| Formula | Symmetry | System | measured | Functional | Remark | Result |
|---|---|---|---|---|---|---|
| Pt5Li14B10C10 | No. 166 | - | - | r2SCAN+D4 | - | density ρ 6.09 g/cm3; energy relative to competing phases 46 meV atom⁻¹; DOS at the Fermi level 0.11 per eV per atom |
| Nb3SmO9 | No. 33 | (100) facet | - | r²SCAN | - | surface formation energy 1.18 J/m^2 |
| Pb5InLa | No. 8 | - | - | r²SCAN | - | density ρ 10.12 g/cm3; energy relative to competing phases 79 meV atom⁻¹; cohesive energy of the solid 3.16 eV/atom; DOS at the Fermi level 0.43 per eV per atom |
| manganese diboride | No. 191 | - | density 5.34 g/cm³ (hexagonal, theoretical density from lattice) | PBEsol | - | density ρ 5.72 g/cm3; energy relative to competing phases 93 meV atom⁻¹; DOS at the Fermi level 0.17 per eV per atom |
| YTeBr | No. 62 | - | - | HSE06 | - | calculated electronic band gap 2.74 eV |
| Mg2TeS | I-42d | - | - | r²SCAN | - | formation energy from the elements -1.32 eV/atom |
| Ga26MgN27 | No. 216 | - | - | r²SCAN | - | net magnetization 0.00 Bohr magnetons per atom |
| IrN4F2 | No. 88 | - | - | r2SCAN+rVV10 | - | density ρ 4.54 g/cm3; energy relative to competing phases -29 meV atom⁻¹; cohesive energy of the solid 4.72 eV/atom |
| Pt3Th | No. 194 | - | - | r²SCAN | - | bulk modulus K 188 GPa |
| Bi14Au14Ba13 | No. 166 | (0001) facet | - | r²SCAN | - | work function φ 5.24 eV |
| AlFe2GeSi | No. 51 | - | - | r²SCAN | - | bulk modulus K 129 GPa |
| RbSnSb | P63mc | - | - | r2SCAN+rVV10 | - | formation energy from the elements -0.43 eV/atom |
| Ru2VTi | No. 225 | - | - | r²SCAN | - | rigidity modulus 106 GPa; elastic modulus 276 GPa |
| Ru8BeY7Ca8Sr8O48 | No. 1 | - | - | r²SCAN | the magnetic order is undecided | net magnetization 0.00 Bohr magnetons per atom |
| Al2ZnCuLiSe2S3 | No. 20 | - | - | r²SCAN | - | net magnetization 0.00 Bohr magnetons per atom |
| c-zirconium(IV) nitride | No. 220 | (100) facet | - | r²SCAN | on (100), C next to Zr, H to N and Zr | kinetic barrier to dissociative adsorption of CH4 gas with the r2SCAN meta-GGA 0.32 eV; energy barrier for CH4 dissociation from the molecularly adsorbed state (r²SCAN) 0.62 eV; ETS for CH4 dissociation in r2SCAN 0.32 eV |
| Ga7AgGd8O24 | No. 14 | - | - | HSE06 | - | calculated electronic band gap 1.79 eV |
| PtAc6I10 | No. 2 | - | - | r2SCAN+rVV10 | - | average volume per atom 45.8 Å³ per atom |
| Cs2KLaF6 | P21/c | - | - | r²SCAN | - | net magnetization 0.00 Bohr magnetons per atom |
| CaPt17S36 | P2/m | - | - | HSE06+D3 | - | calculated electronic band gap 1.00 eV |
| MgB16N16 | No. 187 | - | - | r²SCAN | - | formation energy from the elements -1.27 eV/atom |
| lanthanum cerate | No. 227 | (211) facet | - | r²SCAN | - | surface formation energy 1.14 J/m^2 |
| Ag2CuPSe4 | I-4 | - | - | r²SCAN | - | r2SCAN high-frequency relative permittivity 10.17 |
| yttrium fluorosulfide | No. 198 | (201) facet | - | r2SCAN+rVV10 | - | surface formation energy 1.08 J/m^2 |